DFT results

lutetium sesquitelluride (Lu₂Te₃) in Fddd, neutral Lu monovacancy (site 2 of 2), 40-atom supercell, Te-rich conditions by HSE06 (remark: doubtful: it includes the strain energy of another functional's geometry) => defect formation energy 2.8 eV
Ta₂PdC in R3̄m, neutral Ta monovacancy, 28-atom supercell, referenced to the pure elements by rev-vdW-DF2 (remark: doubtful: it includes the strain energy of another functional's geometry) => defect formation energy 3.3 eV
ZrTiW2Si8 in C222, neutral Si vacancy (next to 9 Si, 1 Ti, 2 W and 2 Zr), 24-atom cell, from the pure elements by PET-OMAD-S (machine-learned potential) => defect formation energy 1.6 eV
CaSc₂In₉ in P4/mmm, neutral Ca on the Sc site, 24-atom supercell, referenced to the pure elements by PET-OMAD-S (machine-learned potential) => defect formation energy 0.0 eV
Hf5ZrN4O6 in Cm, neutral Hf vacancy (site 4 of 5), 32-atom cell, from the pure elements by HSE06 (remark: doubtful: it includes the strain energy of another functional's geometry) => defect formation energy 14.4 eV
Y8GaAl2 in P-1, neutral Ga-on-Al antisite, 33-atom cell, from the pure elements by PBEsol (remark: doubtful: it relaxed to a cell whose proportions differ from the given one's by over 8%) => defect formation energy -0.5 eV
ordered Sn₀.₂Ge₀.₈S₀.₂Se₀.₈ in Cm, neutral O in an interstitial position, 30-atom supercell, referenced to the pure elements by LDA (remark: doubtful: it includes the strain energy of another functional's geometry) => defect formation energy -1.2 eV
K₂NaRhH₆ in P3̄m1, neutral K self-interstitial, 30-atom supercell, referenced to the pure elements by LDA (remark: doubtful: it includes the strain energy of another functional's geometry) => defect formation energy 0.9 eV
SnGe₂STe₂ in Pm, neutral Sn on the S site (next to 4 Ge and 2 Sn), 24-atom supercell, referenced to the pure elements by PBEsol => defect formation energy 1.5 eV
ordered La₃SnTe₁.₅S₀.₅ in P1̄, neutral Sn on the Te site (site 1 of 2), 36-atom supercell, referenced to the pure elements by HSE06 (remark: doubtful: it includes the strain energy of another functional's geometry) => defect formation energy 1.9 eV
Ba₆Pt₂Au in P3̄1m, neutral Ba monovacancy, 27-atom supercell, referenced to the pure elements by HSE06 (remark: doubtful: it includes the strain energy of another functional's geometry) => defect formation energy 2.0 eV
Mg₂Sn₃ZnO₆ in Pm, neutral Mg monovacancy (site 1 of 2), 24-atom supercell, referenced to the pure elements by LDA (remark: doubtful) => defect formation energy 6.3 eV
ordered Y₃Ta₀.₅Nb₀.₅O₇ in C2/m, neutral O monovacancy (site 4 of 5), 44-atom supercell, referenced to the pure elements by HSE06 => defect formation energy 6.8 eV
RbCu₂Br₃ in Cmcm, neutral Cu self-interstitial, 24-atom supercell, referenced to the pure elements by r2SCAN => defect formation energy 2.3 eV
Ir₃Co in Pmmm, neutral Co on the Ir site (next to 2 Co and 10 Ir), 32-atom supercell, Ir-rich conditions by MACE-MPA-0 (machine-learned potential) => defect formation energy 0.1 eV
FeRh₂Al₃ in P4/mmm, neutral Rh monovacancy, 24-atom supercell, referenced to the pure elements by PET-OMat-S (machine-learned potential) => defect formation energy 2.4 eV
Ca3Lu4O9 in R3, neutral Lu interstitial, 32-atom cell, from the pure elements by r2SCAN+rVV10 (remark: doubtful: it includes the strain energy of another functional's geometry) => defect formation energy 1.8 eV
ordered PtS₀.₅Se₀.₇₅Te₀.₇₅ in Pm, neutral Pt monovacancy (site 2 of 4), 24-atom supercell, referenced to the pure elements by HSE06 (remark: doubtful: it includes the strain energy of another functional's geometry) => defect formation energy 2.6 eV
Ni₃Pb₂S₂ in R3̄m, neutral S monovacancy, 28-atom supercell, referenced to the pure elements by PBEsol => defect formation energy 2.8 eV
CsMnVCl₆ in P312, neutral Cs self-interstitial, 27-atom supercell, referenced to the pure elements by GAM (remark: doubtful: it includes the strain energy of another functional's geometry) => defect formation energy -2.2 eV
CaRhAl₁₁ in P1̄, neutral Ca on the Al site (next to 10 Al), 26-atom supercell, referenced to the pure elements by optB88-vdW (remark: doubtful: it includes the strain energy of another functional's geometry) => defect formation energy 1.1 eV
Rb5H3Cl2 in C2/m, neutral Rb vacancy (12-fold site), 30-atom cell, from the pure elements by HSE06 (remark: doubtful: it includes the strain energy of another functional's geometry) => defect formation energy 3.3 eV
SrMg₂ScAu₄ in R3̄m, neutral Sc on the Au site (4-fold site), 32-atom supercell, referenced to the pure elements by HSE06 (remark: doubtful: it includes the strain energy of another functional's geometry) => defect formation energy 2.1 eV
RhPt₃Sb₈ in R3̄, neutral Sb monovacancy (next to 3 Pt and 1 Sb), 24-atom supercell, referenced to the pure elements by OFR2 (remark: doubtful: it includes the strain energy of another functional's geometry) => defect formation energy 2.8 eV
Y₅Sc₃As₈ in R3̄m, neutral Sc on the Y site (site 2 of 3), 32-atom supercell, referenced to the pure elements by LDA (remark: doubtful: it includes the strain energy of another functional's geometry) => defect formation energy 0.6 eV
zinc monoxide (ZnO) in R3m, neutral O monovacancy (site 1 of 3), 24-atom supercell, O-rich conditions by MACE-MPA-0+D3(BJ) (machine-learned potential) => defect formation energy 4.4 eV
Ca₂Pt₄AgGa₃ in P4̄m2, neutral Ga monovacancy (8-fold site), 30-atom supercell, referenced to the pure elements by HSE06 (remark: doubtful: it includes the strain energy of another functional's geometry) => defect formation energy 1.6 eV
TaNbN2 in P-3m1, neutral N interstitial, 36-atom cell, from the pure elements by PET-OMAD-S (machine-learned potential) => defect formation energy 2.4 eV
ordered Mg₀.₃₇₅Cd₀.₆₂₅Te in Pm, neutral Mg monovacancy (site 3 of 3), 32-atom supercell, referenced to the pure elements by HSE06 (remark: doubtful: it includes the strain energy of another functional's geometry) => defect formation energy 4.2 eV
Mg2Ga in R32, neutral Mg vacancy (next to 4 Ga and 8 Mg), 24-atom cell, Ga-rich by PBEsol => defect formation energy 0.6 eV
BaPtIn3 in P4/nmm, neutral In vacancy (next to 4 Pt), 30-atom cell, from the pure elements by rMS-RPBEl (remark: doubtful: it includes the strain energy of another functional's geometry) => defect formation energy 2.2 eV
Ti₆Al₂N in Fm3̄m, neutral Al monovacancy, 36-atom supercell, referenced to the pure elements by HSE06 (remark: doubtful: it includes the strain energy of another functional's geometry) => defect formation energy 4.2 eV